DFT results

cubic Cs₂KRhF₆ (space group Fm-3m), K-site Ba, 1 in 4 | r2SCAN+D3(BJ)-ATM | substitution energy E_sub -1.09 eV
WMoSeTe3 (space group Pmm2), Sb substituting for Te (site 1 of 3), 1 in 12 | rev-vdW-DF2 | substitution energy E_sub 1.17 eV
hexagonal Ti₂Al (space group P-62m) | r2SCAN+D3(BJ) | DOS near EF (about ±0.4 eV) 0.724 states/eV per atom
monoclinic Pd₂In₃ (space group C2/m) | SevenNet-l3i5 (machine-learned potential) | V/N 20.8 Å³ per atom
Hf2S3 (space group R-3), (11-20) surface, 6.1 Å film | DFT (r2SCAN) | average nearest-neighbour interatomic distance 2.469 Å | slab thickness between the outermost nuclei 5.608 Å | minimum interatomic distance 2.395 Å
monoclinic W₂NiP₃ (space group C2/m), (1 0 0) surface, 6.1 Å film | hybrid DFT (HSE06) | E_vac − EF 4.65 eV
tetragonal SrAc₂S₂H₄ (space group I4/mmm) | DFT-LDA | calculated Eg 1.11 eV
orthorhombic Ba₂Pd₄Sn₃Bi (space group C222), Sn-site Sb (5-fold site), 1 in 9 | hybrid DFT (HSE06) (remark: doubtful: it includes the strain energy of another functional's geometry) | substitution energy E_sub -0.38 eV
CaPS₃, neutral S on the P site in a sheet, 40-atom cell | DFT (r2SCAN) (remark: doubtful) | ionization energy 5.60 eV
orthorhombic La₂Au₄Ag₃ (space group Fmmm), (0 0 1) surface, 21.7 Å film | DFT (r2SCAN) | E_vac − EF 3.74 eV
NbMo3Se4Te4 (space group P3m1), Cr substituting for Mo (next to 6 Se), 1 in 9 | r2SCAN+rVV10 (remark: doubtful: the cells may be in different spin or electronic states, so their differences needn't come from the stated change) | substitution energy E_sub 0.74 eV
trigonal Ba₃Ti₂PbO₉ (space group P-3m1), neutral Ba vacancy (site 2 of 2), 30-atom cell, from the pure elements | DFT (r2SCAN) | formation energy 9.79 eV